formula, system, theory, remark, "log10(net TOF / s⁻¹) at 150 °C, without competing reactions", "log10(net TOF / s⁻¹) at 250 °C, without competing reactions", "log10(net TOF / s⁻¹) at 350 °C, without competing reactions", "log10(net TOF / s⁻¹) at 450 °C, without competing reactions"
"aminated monoclinic HfO2(001), with 3.8 bridging NH2 and 3.8 bridging OH per nm²", "reaction O-H* + Ru(tmm)(CO)3 → O-Ru(CO)3(tmm·H)* (Ru(tmm)(CO)3 = tricarbonyl(trimethylenemethane)ruthenium), 1.06 nm² cell, gas at 10 Pa", transition-state theory on HSE06-D3(BJ)//r2SCAN+rVV10, "r2SCAN+rVV10 missed its lab check on sticking probabilities; a lower path may exist; a lower, reacted state exists; crowded by its periodic images; the slab has a lower form; with estimated vibrations", -22.1, -17.9, -14.9, -12.8